Computed values

optB86b-vdW gives monoclinic Ge2BrCl3 in Pc a formation energy from the elements of -0.86 eV atom⁻¹.
r²SCAN gives RbK(BrO3)2 in R3m a formation energy from the elements of -0.67 eV atom⁻¹.